HSE06 predicts that the Cu3Ag2Pt (110) surface (Pmmm, No. 47) (6.6-Å-thick slab) has a computed energy band gap of 0.00 eV.

r²SCAN gives Cd5STe4 (I-4m2, No. 119) a computed energy band gap of 1.06 eV.

HSE06 predicts that the α-Na3SbS4 (100) surface (10.6-Å-thick slab) has a computed energy band gap of 3.30 eV.

v2-sregTM gives a slab cut parallel to the (100) plane of FeCaC (thickness t ≈ 12 Å (ordered-cell indices), Cd substitution at the outermost Ca sites) a computed energy band gap of 0.00 eV.

r²SCAN predicts that the Ga2Sr2Ge (010) surface (C2/m, No. 12) (8.4-Å-thick slab) has a computed energy band gap of 0.00 eV.

HSE06 gives the Cu2MoTi3 (110) surface (P4/mmm, No. 123) (8.9-Å-thick slab) a computed energy band gap of 0.00 eV.

r²SCAN predicts that Ru2CaBaO6 (Pmn2_1, No. 31) has a computed energy band gap of 0.00 eV.

HISS gives MnAl3 (Fmmm) a computed energy band gap of 0.00 eV. In experiments on MnAl3 (phase not stated), the band gap is 0 eV (metallic, no gap).